the dissociation of adsorbed RhCl(CO)2 into adsorbed Rh(CO)2 and Cl on Al/Rh-terminated RhAl(110) at a preadsorbed Rh coverage of 15.8 nm⁻² (1.01 nm² of surface per periodic cell) was studied in harmonic transition-state theory on r2SCAN+rVV10//rev-vdW-DF2 (remark: the same calculation in rev-vdW-DF2 missed its lab check on clean surfaces' barriers; the surface itself rearranges; may be too fast, as any rise to the separated fragments isn't counted), where its base-10 logarithm of the forward reaction rate constant in s⁻¹ at 200 °C equals 12.2, its base-10 logarithm of the forward reaction rate constant in s⁻¹ at 300 °C equals 12.2 and its base-10 logarithm of the forward reaction rate constant in s⁻¹ at 400 °C equals 12.2.
CH3OH(ads) → CH2OH(ads) + H(ads) on Ti5Si3(0001) with mixed Si/Ti termination was studied in harmonic transition-state theory on rev-vdW-DF2 (remark: this method missed its lab check on barriers; the program warned about an electronic state), where its base-10 logarithm of the forward reaction rate constant in s⁻¹ at 200 °C equals 6.6, its base-10 logarithm of the forward reaction rate constant in s⁻¹ at 300 °C equals 7.6, its base-10 logarithm of the forward reaction rate constant in s⁻¹ at 400 °C equals 8.2, its log10 of the reverse rate constant in s⁻¹ at 300 °C, per site at unit coverages equals -7.5 and its log10 of the reactive sticking coefficient at 300 °C equals -0.1.